Simulation summary

[r2SCAN meta-GGA] Ca₂TeF₂ [P3̄m1, no. 164], (112̄0)-plane biaxial strain: -0.5% (remark: doubtful): hole effective mass (harmonic mean over directions) = 0.641 m0
[DFT (PBEsol)] SnHgLi₂SSe₃ [Cm, no. 8]: hole effective mass (harmonic mean over directions) = 0.374 m0
[DFT-LDA] Pt₂SnS₃Se₃ [P3m1, no. 156], (0001)-plane biaxial strain: -2.4%: hole effective mass (harmonic mean over directions) = 0.573 m0
[HSE06 hybrid DFT] Co₇K₄O₁₆ [P2₁, no. 4] (remark: doubtful: the cell isn't fully relaxed): hole effective mass (harmonic mean over directions) = 5.826 m0, maximum site-projected spin moment = 2.938 μ_B
[BEEF-vdW] YbLiSe₂ [R3̄m, no. 166] (remark: 4f levels left out): hole effective mass (harmonic mean over directions) = 0.702 m0, Voigt–Reuss–Hill shear modulus = 27.61 GPa, Hill-averaged Young's modulus = 68.73 GPa, elastic stiffness c11 = 99.45 GPa, elastic stiffness c12 = 26.37 GPa
[TASK] GeSnSSe [Pmm2] (remark: doubtful): hole effective mass (harmonic mean over directions) = 0.161 m0
[DFT-LDA] strontium sulfide (SrS) [Pm3̄m, no. 221], at 4.5 GPa: hole effective mass (harmonic mean over directions) = 0.387 m0
[r2SCAN+rVV10] beta-krypton difluoride, at 2 GPa: hole effective mass (harmonic mean over directions) = 1.777 m0
[DFT (PBEsol)] lithium orthoniobate (Li₃NbO₄) [I4̄2m, no. 121] (remark: doubtful): hole effective mass (harmonic mean over directions) = 2.184 m0
[r2SCAN meta-GGA] Zn₄O₃S [I4̄2m, no. 121], +1.6% [110] uniaxial strain, lateral dimensions fixed: hole effective mass (harmonic mean over directions) = 0.481 m0, strain energy = 2.128 meV/atom, longitudinal stress in uniaxial tension (+) or compression (−) = 3.141 GPa
[mBJ] ZrTiGe2O8 [I-4], -1.2% biaxial strain in the (001) plane (remark: doubtful): hole effective mass (harmonic mean over directions) = 1.911 m0
[rSCAN] Al₂Si₂O₇ [Fd3̄m, no. 227], constrained to the Sc₂Si₂O₇ lattice: hole effective mass (harmonic mean over directions) = 1.562 m0
[rev-vdW-DF2] MoW₃S₈ [Imm2, no. 44], -3% biaxial strain in (010), no Poisson relaxation: hole effective mass (harmonic mean over directions) = 0.839 m0, strain energy = 32.20 meV/atom, average in-plane stress (tensile positive) = -9.967 GPa
[r2SCAN meta-GGA] cesium hexabromotantalate(V) (CsTaBr₆) [R3̄, no. 148]: hole effective mass (harmonic mean over directions) = 1.957 m0
[GLLB-SC] SeO₂Cl₂ [Fdd2, no. 43], at 8 GPa (remark: doubtful): hole effective mass (harmonic mean over directions) = 4.413 m0
[PBEsol+D3(BJ)] C₆H₄S₄ [P2₁/c, no. 14], at 6 GPa: hole effective mass (harmonic mean over directions) = 1.378 m0
[rev-vdW-DF2] CdAs₂S₄ [R3̄m, no. 166] (remark: doubtful): hole effective mass (harmonic mean over directions) = 1.180 m0
[DFT-LDA] ZnCu₂SiS₂Se₂ [Fmm2, no. 42], at 8 GPa: hole effective mass (harmonic mean over directions) = 0.404 m0
[r2SCAN+D3(BJ)] C₃₄H₁₆ [P2₁/c, no. 14], (001)-plane biaxial strain: -0.75%: hole effective mass (harmonic mean over directions) = 2.479 m0
[TM] SnZnHf2O6 [R3]: hole effective mass (harmonic mean over directions) = 1.150 m0
[rev-vdW-DF2] H2ZnF4 [C2/m] (remark: doubtful): hole effective mass (harmonic mean over directions) = 2.675 m0
[TASK] TiMg₂S₄ [P3̄m1, no. 164]: hole effective mass (harmonic mean over directions) = 1.058 m0
[r2SCAN meta-GGA] BSiSbN₄ [R3, no. 146]: hole effective mass (harmonic mean over directions) = 1.547 m0
[DFT (PBEsol)] Mg₂PN₃ [Cmce, no. 64] (remark: doubtful): hole effective mass (harmonic mean over directions) = 0.916 m0